Calculated properties

Task: estimate the r2SCAN with independent particles and r2SCAN's gap result for willemite (Zn₂SiO₄) (gap: own, wavelength: 589, thickness: 500).
Answer: spread of the onset of absorption between polarisations 0.05 eV, absorption coefficient at 589 nm 0.00 per μm, limiting solar efficiency of a film 500 nm thick 0.2 %, electronic permittivity by independent particles 3.00 and Abbe number 33.6

Task: estimate the the Bethe-Salpeter equation (on r2SCAN's bands) result for Y₆MoO₁₂ (R-3).
Answer: binding energy of the lowest singlet exciton by the Bethe-Salpeter equation 1.050 eV, height of the lowest singlet exciton above the lowest triplet 244.1 meV, best-polarised oscillator strength of the first bright exciton 0.3 per nm³, total oscillator strength of the first bright exciton 0.17 per nm³, separation of the lowest singlet from the first that isn't dark 293 meV and height of the first bright exciton above the lowest singlet 478 meV